Crystal, Symmetry, System, Method, Remark, Surface energy γ [J/m^2]
monoclinic Sc2NiCu (101) surface, P21/m, NSP calculation, DFT-r2SCAN, -, 1.39
SnSiS3, C2/m, (110) surface, r2SCAN+rVV10, perhaps lowered by a distortion, 0.27
hexagonal CaScCCl (10-10) surface, P63mc, -, DFT-r2SCAN, -, 0.86
BiPoONF2, Pmm2, (010) surface, DFT-r2SCAN, -, 0.34
orthorhombic Li2AuBi (210) surface, Pnma, -, r2SCAN+D4, -, 0.60
trigonal SrIn2Ge6As2 (10-14) surface, P-3m1, -, DFT-r2SCAN, -, 0.84
orthorhombic Ti2P (010) surface, Pnnm, -, DFT-r2SCAN, -, 2.29
monoclinic K4AgTeS2 (11-2) surface, C2, -, DFT-r2SCAN, may be polar, 0.27
tetragonal NbV2Mn6 (107) surface, I4/mmm, -, DFT-r2SCAN, -, 2.03
orthorhombic ZrPd2Pt (110) surface, Cmcm, -, DFT-r2SCAN, -, 1.79
tetragonal Fe7Co3Al10 (110) surface, P4/mmm, -, DFT-r2SCAN, -, 2.19
monoclinic Mo4As3 (10-1) surface, C2/m, -, DFT-r2SCAN, -, 1.14